Calculated properties

r2SCAN+rVV10 gives Be-doped rock-salt CaO (4 Be replacing Ca in 16 formula units) (P1, one SQS, σ_ij = 0, pseudocubic frame with a ≤ b ≤ c) (remark: not checked against measurements; includes local shifts around the defects) an average Ca polar off-centering along a of 0.015 Å, a site-averaged Ca polar displacement δ_b of 0.058 Å, a polar displacement parallel to c averaged over calcium sites of 0.037 Å and a polarization estimated from nominal ionic charges of 15.4 μC cm⁻².